DFT results

hybrid DFT (HSE06) gives interstitial Ti in monoclinic HfO2 (P21/c) (net spin 0 μB at charge 0 and 1 μB at charge -1) (remark: the spin is unsure; a lower electronic state was found; such energies were too low in their lab check) a vertical photoionisation energy for electron release from charge state -1 of 1.41 eV.